Relaxed structures from a DFT study of RuO4 adsorbed on hydroxylated rutile SnO2(110), with 4.7 terminal OH and 4.7 bridging OH per nm²

They can include metastable forms and reference structures, such as a clean host or a free molecule. Learned potentials proposed many of the starting structures, and made any amorphous part.

A slab (H24O112RuSn48), relaxed in r2SCAN+rVV10 with the first 90 atoms held:
185
Lattice="11.7086 0 0 4.0184 10.9974 0 0 0 32" pbc="T T F"
H 0.828 0.143 5.003
H 3.453 1.976 5.006
H 6.062 3.806 5
H 8.692 5.643 5.003
H 11.317 7.475 5.007
H 13.927 9.304 5.001
O 2.922 1.295 5.444
O 5.537 3.125 5.444
O 8.164 4.962 5.444
O 10.786 6.794 5.445
O 13.402 8.622 5.445
O 4.319 10.459 5.444
H 6.565 1.755 5.693
H 9.187 3.588 5.692
H 11.807 5.422 5.694
H 2.718 7.256 5.695
H 5.341 9.089 5.694
H 7.963 10.921 5.693
O 7.095 1.01 6.107
O 9.716 2.843 6.107
O 12.337 4.676 6.109
O 3.249 6.51 6.108
O 5.871 8.343 6.108
O 8.492 10.176 6.108
O 9.669 0.12 7.24
O 12.29 1.953 7.241
O 3.202 3.786 7.242
O 5.824 5.619 7.24
O 8.445 7.452 7.241
O 11.066 9.284 7.242
Sn 2.659 1.777 7.392
Sn 5.279 3.61 7.392
Sn 7.901 5.443 7.391
Sn 10.522 7.275 7.392
Sn 13.143 9.109 7.392
Sn 4.056 10.942 7.392
Sn 8.5 1.793 7.465
Sn 11.122 3.626 7.466
Sn 2.034 5.459 7.466
Sn 4.655 7.292 7.465
Sn 7.277 9.125 7.465
Sn 9.898 10.958 7.466
O 4.719 1.633 7.638
O 7.339 3.466 7.635
O 9.961 5.299 7.638
O 12.582 7.132 7.638
O 3.494 8.965 7.635
O 6.116 10.798 7.637
O 7.262 0.776 8.745
O 9.883 2.609 8.745
O 12.504 4.442 8.746
O 3.417 6.274 8.745
O 6.038 8.107 8.745
O 8.659 9.94 8.746
O 11.658 0.071 9.449
O 2.571 1.904 9.449
O 5.192 3.738 9.449
O 7.813 5.571 9.449
O 10.434 7.403 9.45
O 13.056 9.236 9.45
Sn 1.314 0.911 10.747
O 5.114 1.058 10.712
Sn 3.936 2.744 10.747
O 7.735 2.891 10.712
Sn 6.556 4.577 10.747
O 10.356 4.724 10.713
Sn 9.178 6.41 10.747
O 12.977 6.557 10.713
Sn 11.799 8.243 10.747
O 3.89 8.39 10.713
Sn 14.42 10.076 10.748
O 6.511 10.223 10.714
Sn 7.173 0.904 10.802
Sn 9.794 2.737 10.802
Sn 12.415 4.57 10.802
Sn 3.328 6.403 10.802
Sn 5.949 8.236 10.802
Sn 8.57 10.069 10.803
O 9.226 0.759 10.857
O 11.847 2.592 10.857
O 2.76 4.425 10.857
O 5.381 6.258 10.858
O 8.002 8.091 10.858
O 10.623 9.924 10.857
O 2.657 1.782 12.054
O 5.278 3.615 12.054
O 7.899 5.448 12.054
O 10.52 7.28 12.055
O 13.141 9.114 12.055
O 4.054 10.947 12.054
O 7.123 0.977 12.847
O 9.743 2.81 12.847
O 12.366 4.642 12.847
O 3.278 6.475 12.848
O 5.899 8.308 12.848
O 8.519 10.141 12.848
O 9.642 0.166 14.043
O 12.262 1.998 14.043
O 3.175 3.832 14.046
O 5.796 5.664 14.045
O 8.417 7.498 14.044
O 11.039 9.33 14.044
Sn 11.694 0.02 14.101
Sn 2.606 1.854 14.1
Sn 5.228 3.686 14.101
Sn 7.849 5.52 14.099
Sn 10.47 7.352 14.1
Sn 13.092 9.185 14.1
Sn 5.844 0.014 14.152
O 4.666 1.7 14.191
Sn 8.466 1.847 14.155
O 7.287 3.533 14.19
Sn 11.086 3.679 14.153
O 9.908 5.365 14.191
Sn 13.708 5.514 14.156
O 12.529 7.199 14.188
Sn 4.621 7.345 14.154
O 3.442 9.032 14.192
Sn 7.241 9.178 14.157
O 6.063 10.864 14.19
O 7.21 0.85 15.449
O 12.452 4.513 15.449
O 9.832 2.685 15.453
O 3.365 6.354 15.453
O 5.984 8.183 15.454
O 8.607 10.019 15.452
O 11.604 0.147 16.16
O 2.517 1.98 16.156
O 5.141 3.813 16.159
O 7.761 5.648 16.155
O 10.381 7.48 16.154
O 13.006 9.313 16.156
O 12.919 6.619 17.244
O 5.063 1.125 17.266
O 7.682 2.955 17.257
O 10.307 4.788 17.269
O 3.841 8.454 17.284
O 6.457 10.287 17.256
Sn 1.28 0.961 17.438
Sn 3.9 2.795 17.436
Sn 6.525 4.631 17.433
Sn 9.145 6.461 17.436
Sn 11.764 8.295 17.433
Sn 14.385 10.126 17.441
Sn 7.123 0.977 17.503
Sn 9.742 2.812 17.512
Sn 12.366 4.643 17.504
Sn 3.272 6.48 17.511
Sn 5.901 8.309 17.513
Sn 8.518 10.144 17.509
O 9.199 0.803 17.662
O 11.82 2.636 17.668
O 2.735 4.468 17.651
O 5.349 6.301 17.666
O 7.979 8.134 17.653
O 10.595 9.969 17.66
O 2.688 1.744 18.794
O 5.319 3.57 18.802
O 7.932 5.407 18.791
O 10.549 7.247 18.793
O 13.167 9.074 18.793
O 4.083 10.91 18.799
H 3.221 0.995 19.204
H 5.861 2.811 19.193
H 8.463 4.657 19.202
H 11.079 6.503 19.208
H 13.693 8.32 19.204
H 4.609 10.169 19.221
O 6.867 1.48 19.448
O 9.465 3.293 19.458
O 12.129 5.153 19.451
O 2.937 6.927 19.457
O 5.686 8.819 19.458
O 8.247 10.624 19.455
H 2.333 6.259 19.819
H 6.35 0.808 19.915
H 8.918 2.619 19.889
H 11.66 4.46 19.935
H 7.69 9.951 19.875
H 5.306 8.09 19.968
O 5.536 6.015 20.749
O 3.315 4.376 20.921
Ru 4.791 4.781 21.623
O 5.796 3.432 21.693
O 4.509 5.327 23.188

A slab (H24O112RuSn48), relaxed in r2SCAN+rVV10 with the first 90 atoms held:
185
Lattice="11.7086 0 0 4.0184 10.9974 0 0 0 32" pbc="T T F"
H 0.828 0.143 5.003
H 3.453 1.976 5.006
H 6.062 3.806 5
H 8.692 5.643 5.003
H 11.317 7.475 5.007
H 13.927 9.304 5.001
O 2.922 1.295 5.444
O 5.537 3.125 5.444
O 8.164 4.962 5.444
O 10.786 6.794 5.445
O 13.402 8.622 5.445
O 4.319 10.459 5.444
H 6.565 1.755 5.693
H 9.187 3.588 5.692
H 11.807 5.422 5.694
H 2.718 7.256 5.695
H 5.341 9.089 5.694
H 7.963 10.921 5.693
O 7.095 1.01 6.107
O 9.716 2.843 6.107
O 12.337 4.676 6.109
O 3.249 6.51 6.108
O 5.871 8.343 6.108
O 8.492 10.176 6.108
O 9.669 0.12 7.24
O 12.29 1.953 7.241
O 3.202 3.786 7.242
O 5.824 5.619 7.24
O 8.445 7.452 7.241
O 11.066 9.284 7.242
Sn 2.659 1.777 7.392
Sn 5.279 3.61 7.392
Sn 7.901 5.443 7.391
Sn 10.522 7.275 7.392
Sn 13.143 9.109 7.392
Sn 4.056 10.942 7.392
Sn 8.5 1.793 7.465
Sn 11.122 3.626 7.466
Sn 2.034 5.459 7.466
Sn 4.655 7.292 7.465
Sn 7.277 9.125 7.465
Sn 9.898 10.958 7.466
O 4.719 1.633 7.638
O 7.339 3.466 7.635
O 9.961 5.299 7.638
O 12.582 7.132 7.638
O 3.494 8.965 7.635
O 6.116 10.798 7.637
O 7.262 0.776 8.745
O 9.883 2.609 8.745
O 12.504 4.442 8.746
O 3.417 6.274 8.745
O 6.038 8.107 8.745
O 8.659 9.94 8.746
O 11.658 0.071 9.449
O 2.571 1.904 9.449
O 5.192 3.738 9.449
O 7.813 5.571 9.449
O 10.434 7.403 9.45
O 13.056 9.236 9.45
Sn 1.314 0.911 10.747
O 5.114 1.058 10.712
Sn 3.936 2.744 10.747
O 7.735 2.891 10.712
Sn 6.556 4.577 10.747
O 10.356 4.724 10.713
Sn 9.178 6.41 10.747
O 12.977 6.557 10.713
Sn 11.799 8.243 10.747
O 3.89 8.39 10.713
Sn 14.42 10.076 10.748
O 6.511 10.223 10.714
Sn 7.173 0.904 10.802
Sn 9.794 2.737 10.802
Sn 12.415 4.57 10.802
Sn 3.328 6.403 10.802
Sn 5.949 8.236 10.802
Sn 8.57 10.069 10.803
O 9.226 0.759 10.857
O 11.847 2.592 10.857
O 2.76 4.425 10.857
O 5.381 6.258 10.858
O 8.002 8.091 10.858
O 10.623 9.924 10.857
O 2.657 1.782 12.054
O 5.278 3.615 12.054
O 7.899 5.448 12.054
O 10.52 7.28 12.055
O 13.141 9.114 12.055
O 4.054 10.947 12.054
O 7.123 0.977 12.847
O 9.744 2.809 12.847
O 12.366 4.641 12.847
O 3.278 6.474 12.848
O 5.899 8.307 12.849
O 8.519 10.14 12.848
O 9.642 0.165 14.044
O 12.263 1.996 14.044
O 3.176 3.831 14.046
O 5.797 5.662 14.045
O 8.418 7.496 14.044
O 11.039 9.329 14.044
Sn 11.695 0.019 14.101
Sn 2.607 1.852 14.1
Sn 5.229 3.685 14.101
Sn 7.85 5.518 14.099
Sn 10.471 7.351 14.1
Sn 13.093 9.184 14.1
Sn 5.845 0.012 14.152
O 4.667 1.699 14.191
Sn 8.467 1.846 14.154
O 7.288 3.531 14.19
Sn 11.087 3.678 14.153
O 9.909 5.364 14.19
Sn 13.709 5.512 14.155
O 12.53 7.197 14.188
Sn 4.621 7.344 14.154
O 3.443 9.03 14.191
Sn 7.241 9.177 14.157
O 6.063 10.863 14.19
O 7.211 0.849 15.449
O 12.454 4.512 15.449
O 9.833 2.683 15.453
O 3.366 6.352 15.453
O 5.985 8.181 15.454
O 8.608 10.016 15.452
O 11.606 0.144 16.16
O 2.519 1.977 16.156
O 5.142 3.811 16.159
O 7.763 5.646 16.155
O 10.382 7.478 16.154
O 13.008 9.31 16.156
O 12.921 6.617 17.245
O 5.065 1.122 17.266
O 7.684 2.952 17.257
O 10.309 4.785 17.268
O 3.843 8.451 17.284
O 6.459 10.284 17.256
Sn 1.282 0.958 17.438
Sn 3.901 2.792 17.436
Sn 6.527 4.628 17.434
Sn 9.147 6.458 17.436
Sn 11.766 8.291 17.433
Sn 14.388 10.123 17.441
Sn 7.125 0.974 17.503
Sn 9.744 2.808 17.512
Sn 12.367 4.64 17.504
Sn 3.273 6.476 17.511
Sn 5.903 8.306 17.513
Sn 8.52 10.141 17.509
O 9.201 0.8 17.661
O 11.822 2.634 17.668
O 2.736 4.465 17.651
O 5.351 6.298 17.666
O 7.98 8.13 17.653
O 10.597 9.966 17.66
O 2.69 1.741 18.794
O 5.322 3.566 18.802
O 7.934 5.403 18.791
O 10.551 7.243 18.793
O 13.169 9.072 18.793
O 4.085 10.907 18.799
H 3.222 0.993 19.205
H 5.864 2.806 19.192
H 8.466 4.653 19.202
H 11.082 6.499 19.207
H 13.695 8.319 19.204
H 4.611 10.165 19.22
O 6.87 1.477 19.448
O 9.468 3.29 19.458
O 12.128 5.151 19.451
O 2.941 6.924 19.456
O 5.687 8.816 19.458
O 8.248 10.619 19.456
H 2.336 6.257 19.82
H 6.355 0.805 19.915
H 8.922 2.616 19.89
H 11.658 4.457 19.933
H 7.689 9.947 19.874
H 5.302 8.089 19.967
O 5.537 5.995 20.753
O 3.307 4.365 20.911
Ru 4.781 4.763 21.622
O 5.781 3.41 21.698
O 4.491 5.31 23.185

A slab (H24O112RuSn48), relaxed in r2SCAN+rVV10 with the first 90 atoms held:
185
Lattice="11.7086 0 0 4.0184 10.9974 0 0 0 32" pbc="T T F"
H 0.828 0.143 5.003
H 3.453 1.976 5.006
H 6.062 3.806 5
H 8.692 5.643 5.003
H 11.317 7.475 5.007
H 13.927 9.304 5.001
O 2.922 1.295 5.444
O 5.537 3.125 5.444
O 8.164 4.962 5.444
O 10.786 6.794 5.445
O 13.402 8.622 5.445
O 4.319 10.459 5.444
H 6.565 1.755 5.693
H 9.187 3.588 5.692
H 11.807 5.422 5.694
H 2.718 7.256 5.695
H 5.341 9.089 5.694
H 7.963 10.921 5.693
O 7.095 1.01 6.107
O 9.716 2.843 6.107
O 12.337 4.676 6.109
O 3.249 6.51 6.108
O 5.871 8.343 6.108
O 8.492 10.176 6.108
O 9.669 0.12 7.24
O 12.29 1.953 7.241
O 3.202 3.786 7.242
O 5.824 5.619 7.24
O 8.445 7.452 7.241
O 11.066 9.284 7.242
Sn 2.659 1.777 7.392
Sn 5.279 3.61 7.392
Sn 7.901 5.443 7.391
Sn 10.522 7.275 7.392
Sn 13.143 9.109 7.392
Sn 4.056 10.942 7.392
Sn 8.5 1.793 7.465
Sn 11.122 3.626 7.466
Sn 2.034 5.459 7.466
Sn 4.655 7.292 7.465
Sn 7.277 9.125 7.465
Sn 9.898 10.958 7.466
O 4.719 1.633 7.638
O 7.339 3.466 7.635
O 9.961 5.299 7.638
O 12.582 7.132 7.638
O 3.494 8.965 7.635
O 6.116 10.798 7.637
O 7.262 0.776 8.745
O 9.883 2.609 8.745
O 12.504 4.442 8.746
O 3.417 6.274 8.745
O 6.038 8.107 8.745
O 8.659 9.94 8.746
O 11.658 0.071 9.449
O 2.571 1.904 9.449
O 5.192 3.738 9.449
O 7.813 5.571 9.449
O 10.434 7.403 9.45
O 13.056 9.236 9.45
Sn 1.314 0.911 10.747
O 5.114 1.058 10.712
Sn 3.936 2.744 10.747
O 7.735 2.891 10.712
Sn 6.556 4.577 10.747
O 10.356 4.724 10.713
Sn 9.178 6.41 10.747
O 12.977 6.557 10.713
Sn 11.799 8.243 10.747
O 3.89 8.39 10.713
Sn 14.42 10.076 10.748
O 6.511 10.223 10.714
Sn 7.173 0.904 10.802
Sn 9.794 2.737 10.802
Sn 12.415 4.57 10.802
Sn 3.328 6.403 10.802
Sn 5.949 8.236 10.802
Sn 8.57 10.069 10.803
O 9.226 0.759 10.857
O 11.847 2.592 10.857
O 2.76 4.425 10.857
O 5.381 6.258 10.858
O 8.002 8.091 10.858
O 10.623 9.924 10.857
O 2.657 1.782 12.054
O 5.278 3.615 12.054
O 7.899 5.448 12.054
O 10.52 7.28 12.055
O 13.141 9.114 12.055
O 4.054 10.947 12.054
O 7.123 0.977 12.847
O 9.743 2.809 12.848
O 12.366 4.641 12.848
O 3.278 6.474 12.848
O 5.899 8.307 12.849
O 8.519 10.14 12.848
O 9.642 0.165 14.044
O 12.263 1.996 14.044
O 3.176 3.831 14.046
O 5.797 5.662 14.046
O 8.418 7.497 14.044
O 11.039 9.329 14.044
Sn 11.695 0.019 14.102
Sn 2.607 1.852 14.1
Sn 5.229 3.685 14.101
Sn 7.85 5.518 14.099
Sn 10.471 7.351 14.1
Sn 13.093 9.184 14.1
Sn 5.844 0.012 14.152
O 4.667 1.699 14.191
Sn 8.467 1.846 14.155
O 7.288 3.531 14.19
Sn 11.087 3.678 14.153
O 9.909 5.364 14.19
Sn 13.709 5.512 14.155
O 12.53 7.197 14.188
Sn 4.621 7.344 14.154
O 3.443 9.03 14.191
Sn 7.241 9.177 14.157
O 6.063 10.863 14.19
O 7.211 0.849 15.449
O 12.453 4.512 15.449
O 9.833 2.683 15.453
O 3.366 6.352 15.453
O 5.985 8.181 15.454
O 8.608 10.017 15.452
O 11.606 0.145 16.16
O 2.518 1.978 16.156
O 5.142 3.811 16.159
O 7.763 5.646 16.155
O 10.382 7.478 16.155
O 13.007 9.311 16.156
O 12.921 6.617 17.244
O 5.064 1.122 17.266
O 7.684 2.952 17.257
O 10.309 4.785 17.269
O 3.843 8.451 17.284
O 6.459 10.284 17.257
Sn 1.282 0.959 17.438
Sn 3.901 2.792 17.436
Sn 6.527 4.628 17.433
Sn 9.147 6.459 17.436
Sn 11.766 8.292 17.433
Sn 14.387 10.124 17.441
Sn 7.125 0.974 17.503
Sn 9.744 2.809 17.512
Sn 12.367 4.64 17.505
Sn 3.273 6.477 17.51
Sn 5.903 8.306 17.513
Sn 8.519 10.141 17.509
O 9.2 0.8 17.662
O 11.822 2.634 17.669
O 2.736 4.465 17.651
O 5.351 6.298 17.665
O 7.98 8.131 17.653
O 10.597 9.966 17.66
O 2.69 1.741 18.794
O 5.321 3.566 18.801
O 7.934 5.404 18.791
O 10.55 7.244 18.793
O 13.169 9.072 18.793
O 4.085 10.907 18.799
H 3.223 0.993 19.204
H 5.864 2.807 19.192
H 8.465 4.654 19.202
H 11.081 6.501 19.208
H 13.695 8.317 19.204
H 4.61 10.166 19.221
O 6.869 1.478 19.448
O 9.467 3.289 19.458
O 12.131 5.151 19.451
O 2.939 6.924 19.456
O 5.688 8.815 19.459
O 8.248 10.621 19.456
H 2.334 6.256 19.818
H 6.353 0.806 19.915
H 8.919 2.616 19.888
H 11.662 4.457 19.935
H 7.691 9.948 19.875
H 5.308 8.087 19.97
O 5.538 5.997 20.75
O 3.311 4.366 20.912
Ru 4.786 4.764 21.619
O 5.786 3.41 21.691
O 4.501 5.308 23.184
